Simulation summary

Ga₂NP (P3m1, trigonal)
functional: PBE+D3
volume: 15.8 Å³/atom

lithium niobite (LiNbO₂), (0001) biaxial strain, ε = +3%
functional: DFT-PBE
remark: doubtful
electron effective mass: 0.70 m_e

CrSeO4 (C2/c), on the lattice of PdSeO4
functional: revPBE
magnetic moment: 0.67 μB/atom

LiPO₃ (R3m, rhombohedral)
functional: GW (G₀W₀@PBEsol)
calculated band gap: 6.50 eV

AlBN₂ (P6̄m2, hexagonal), under 2 GPa
functional: PBE+D3(BJ)
volume: 11.4 Å³/atom

γ-GaSe (R3m), +2% biaxial strain in the (0001) plane
functional: PBE+D3
remark: doubtful: the gap is so narrow that the bands may be inverted
hole mass (harmonic mean over directions): 0.117 m_e
lab value: GaSe (phase not stated): hole mass 0.5 m_e (density-of-states, approximate value, p-type, Hall constant)

monoclinic HfO₂, (010) biaxial strain, ε = -0.5%
functional: HSE06@PBE
calculated band gap: 5.89 eV
lab value: unstrained HfO2 (monoclinic, P21/c): band gap 5.7 eV

BaSrF₂Cl₂ (Imma, orthorhombic), +0.75% strain applied along the [001] axis
functional: DFT (r2SCAN)
lattice constant a: 6.020 Å
lattice constant b: 6.060 Å
lattice constant c: 14.29 Å
density: 4.253 g/cm³
mean distance to the nearest neighbour: 2.749 Å
shortest distance from Cl to its first shell of neighbours: 3.161 Å

BaCaHf2O6 (P4mm), P4mm order with 67% unlike pairs
functional: DFT (LDA)
density: 7.629 g/cm³
mean distance to the nearest neighbour: 2.132 Å
lattice constant a: 5.760 Å
lattice constant c: 4.135 Å

SrLaGaO4 (I4mm), +2% uniaxial strain along [110]
functional: WC
volume: 13.4 Å³/atom

tetragonal BaTiO₃, under +1.8% shear between [110] and [001]
functional: rev-vdW-DF2
remark: doubtful: the cells may differ in a second way, such as a distortion that only some of them made, so their differences needn't come from the stated change
energy relative to the unstrained cell: -0.455 meV/atom
shear stress: 1.409 GPa

AgCuAl (P3m1, trigonal), under 3 GPa
functional: LDA (VWN)
density of states within about 0.2 eV of the Fermi level: 0.303 states/eV per atom
mean Fermi velocity: 9.299 10⁵ m/s

WMo₆ (Fmmm, orthorhombic)
functional: PET-OMat-S (machine-learned potential)
shear modulus (Hill average): 115.4 GPa
Young's modulus (Hill average): 300.6 GPa
Poisson's ratio (Hill average): 0.302
longitudinal speed of sound in a polycrystal: 5.985 km/s
transverse speed of sound in a polycrystal: 3.186 km/s
elastic Debye temperature: 421.9 K

GeSb₂Se₄ (R3m, rhombohedral)
functional: DFT (LDA)
lowest optical phonon at the zone centre (negative if imaginary): 47.27 cm⁻¹

purple plague (AuAl₂) (Fm3̄m, cubic), constrained to the AuGa₂ lattice
functional: r2SCAN+D4
bulk modulus: 100 GPa

TiMo2ReS8 (P3m1), +1% biaxial strain in the (0001) plane
functional: PBE+D3(BJ)
remark: doubtful
density of states within about 0.4 eV of the Fermi level: 0.293 states/eV per atom
spin polarisation near the Fermi level: 18.03 %

WReS₄ (P6̄m2, hexagonal)
functional: PBE+D3(BJ)
density: 8.029 g/cm³
mean distance to the nearest neighbour: 2.402 Å
lattice constant a: 3.150 Å
lattice constant c: 11.99 Å
mean distance from the W site to its 6 nearest neighbours: 2.408 Å

wurtzite GaSb (P63mc), +3.6% biaxial strain in the (0001) plane
functional: DFT-PBE
energy relative to the unstrained cell: 22.37 meV/atom
mean in-plane stress, positive in tension: 3.164 GPa

SiPH₆F, nanosheet
functional: TPSS
remark: doubtful
ionization potential: 7.12 eV

PtCu₂ (P3̄m1, trigonal)
functional: DFT-PBEsol
volume: 12.8 Å³/atom

Sr₂HfPbO₆ (Fm3̄m, cubic), under 5 GPa
functional: DFT-PBE
volume: 14.3 Å³/atom

AgCu7O4 (P2/m)
functional: DFT (r2SCAN)
hole mass (harmonic mean over directions): 0.809 m_e

HfTiVN3 (P3m1)
functional: DFT-PBE
remark: doubtful
density: 8.792 g/cm³
mean distance to the nearest neighbour: 2.140 Å
lattice constant a: 3.075 Å
lattice constant c: 7.367 Å
mean distance from the V site to its 6 nearest neighbours: 2.122 Å

Li2VNbO6 (R3)
functional: PET-OMat-S (machine-learned potential)
shear modulus (Hill average): 38.93 GPa
Young's modulus (Hill average): 103.2 GPa
elastic constant C11: 171.7 GPa
elastic constant C12: 58.87 GPa
elastic constant C13: 59.17 GPa
elastic constant C33: 188.4 GPa

K₃Cl₂I (P6̄m2, hexagonal), under 8 GPa
functional: DFT (LDA)
remark: without LO-TO splitting
highest zone-center phonon: 268 cm-1

KI (Pm-3m)
functional: DFT-PBE
formation energy: -1.52 eV/atom
lab value: KI (Fm-3m): formation enthalpy -327.9 kJ/mol (298 K)

wurtzite AlP (P6₃mc, hexagonal), -1% strain applied along the [11̄00] axis
functional: DFT-PBEsol
mean transverse strain: 0.265 %

InGaZnO4 (R3m), +1% biaxial strain in the (0001) plane
functional: PET-MAD-S 1.6 (machine-learned potential)
volume: 11.8 Å³/atom

antiperovskite Li₃OF
functional: HSE06@PBE
calculated band gap: 6.61 eV

TiCu (P6̄m2, hexagonal), under 1.5 GPa
functional: DFT (r2SCAN)
change in volume: -1.263 %

SnGeC2 (Cm), +1% biaxial strain in the (001) plane
functional: HSE06@PBE
calculated smallest direct gap: 2.660 eV

MgSn₅O₆ (P4mm, tetragonal), (001) biaxial strain, ε = +3%
functional: rev-vdW-DF2
energy relative to the unstrained cell: 15.03 meV/atom
mean in-plane stress, positive in tension: 4.437 GPa